DFT results

self-supporting (011)-cut sheet of orthorhombic HfO2 (polar space group Pmn2_1, No. 31) made up of 5 layers of cations, indexed on a 3.4 × 5.1 × 3.8 Å cell, with 2 H2O taken up on each face per 43 Å² cell, faces named by its polarization as cut
functional: LDA on r2SCAN+rVV10 geometries
remark: not checked against measurements; the film left that phase as it relaxed, and what it became depends on the search; sensitive to the arrangement of H
electron potential energy in vacuum outside the positive polar surface minus that outside the negative one: 0.39 eV

freestanding ZrO2 membrane with (101) faces and 8 cation layers, derived from the polar oIII polymorph (Pca2_1), polarization axis c, -3% applied biaxial strain, 1 OH⁻ bound to the positively poled surface and as many H⁺ to the negatively poled one per 35 Å² cell
functional: r2SCAN on r2SCAN+rVV10 geometries
remark: not checked against measurements; sensitive to the arrangement of H
electron potential energy in vacuum outside the positive polar surface minus that outside the negative one: -0.06 eV

a free-standing (011) film of 6 cation layers cut from polar orthorhombic (Pca21) Hf0.5Zr0.5O2, polar axis c, Hf and Zr in alternate planes, bare
functional: PBEsol on r2SCAN+rVV10 geometries
remark: not checked against measurements; it may have no barrier to the lower form; only metastable
electron potential energy in vacuum outside the positive polar surface minus that outside the negative one: -0.62 eV